Simulation summary

compound	space group	functional	result
Eu3TaO6	R-3	r²SCAN	ρλ figure of merit along the worst transport axis 147 ×10⁻¹⁶ Ω m²; current spin polarization 100 %
tetragonal Al<sub>4</sub>ZnPd<sub>5</sub>	P4/mmm	r²SCAN	ρλ figure of merit along the worst transport axis 9.89 ×10⁻¹⁶ Ω m²
BaCuIn	Pnma	r²SCAN	ρλ figure of merit along the worst transport axis 67.2 ×10⁻¹⁶ Ω m²
ScAuAl	P-62m	r²SCAN	ρλ figure of merit along the worst transport axis 42.9 ×10⁻¹⁶ Ω m²
Sc2Ru3Ga2	C2/m	r²SCAN	ρλ figure of merit along the worst transport axis 36.5 ×10⁻¹⁶ Ω m²
tetragonal In<sub>6</sub>YCa	P4/mmm	r²SCAN	ρλ figure of merit along the worst transport axis 12.8 ×10⁻¹⁶ Ω m²
BiO2	R3m	r²SCAN	ρλ figure of merit along the worst transport axis 84.4 ×10⁻¹⁶ Ω m²; current spin polarization -100 %
orthorhombic La<sub>2</sub>GeSi<sub>3</sub>	Pmm2	r²SCAN	ρλ figure of merit along the worst transport axis 21.0 ×10⁻¹⁶ Ω m²
Ba1 Ca1 Cu1 Si3	Fmmm, no. 69	r²SCAN	ρλ figure of merit along the worst transport axis 178 ×10⁻¹⁶ Ω m²
tetragonal YB<sub>2</sub>C<sub>2</sub>	P4/mbm	r²SCAN	ρλ figure of merit along the worst transport axis 15.4 ×10⁻¹⁶ Ω m²
Mg4Cu2Zn	R-3m	r²SCAN	ρλ figure of merit along the worst transport axis 13.1 ×10⁻¹⁶ Ω m²
orthorhombic Sn<sub>3</sub>Au<sub>8</sub>La<sub>3</sub>	Immm	r²SCAN	ρλ figure of merit along the worst transport axis 29.8 ×10⁻¹⁶ Ω m²
tetragonal Sn<sub>2</sub>La<sub>5</sub>OSe	P4/mmm	r²SCAN+rVV10	ρλ figure of merit along the worst transport axis 54.2 ×10⁻¹⁶ Ω m²; current spin polarization -4 %
hexagonal AlRh<sub>2</sub>Mg<sub>3</sub>Y<sub>3</sub>	P-62m	r²SCAN	ρλ figure of merit along the worst transport axis 28.4 ×10⁻¹⁶ Ω m²
hexagonal ZnCo<sub>3</sub>Sc<sub>2</sub>	P6<sub>3</sub>/mmc	r²SCAN	ρλ figure of merit along the worst transport axis 20.4 ×10⁻¹⁶ Ω m²; current spin polarization 44 %
tetragonal AlZnPdRh	P4mm	r²SCAN	ρλ figure of merit along the worst transport axis 19.9 ×10⁻¹⁶ Ω m²
hexagonal InAuAg<sub>6</sub>	P-6m2	r²SCAN	ρλ figure of merit along the worst transport axis 14.7 ×10⁻¹⁶ Ω m²
monoclinic Ga<sub>2</sub>Ag<sub>5</sub>	C2/c	r²SCAN	ρλ figure of merit along the worst transport axis 13.8 ×10⁻¹⁶ Ω m²
Mo3MnB3	Cmcm	r²SCAN	ρλ figure of merit along the worst transport axis 16.8 ×10⁻¹⁶ Ω m²; current spin polarization -28 %
hexagonal Al<sub>3</sub>Hf<sub>2</sub>C<sub>4</sub>	P6<sub>3</sub>/mmc	r²SCAN	ρλ figure of merit along the worst transport axis 862 ×10⁻¹⁶ Ω m²
tetragonal Sn<sub>4</sub>Ag<sub>3</sub>PtBa<sub>2</sub>	P-4m2	r²SCAN	ρλ figure of merit along the worst transport axis 56.0 ×10⁻¹⁶ Ω m²
tetragonal Sn<sub>2</sub>Ga<sub>4</sub>PtSr<sub>2</sub>	I4/mmm	r²SCAN	ρλ figure of merit along the worst transport axis 22.5 ×10⁻¹⁶ Ω m²
tetragonal Rh<sub>4</sub>La<sub>2</sub>LiAs<sub>3</sub>	P-4m2	r²SCAN	ρλ figure of merit along the worst transport axis 54.6 ×10⁻¹⁶ Ω m²
rhombohedral Ag<sub>5</sub>Mg<sub>12</sub>Ba<sub>2</sub>	R-3m	r²SCAN	ρλ figure of merit along the worst transport axis 26.4 ×10⁻¹⁶ Ω m²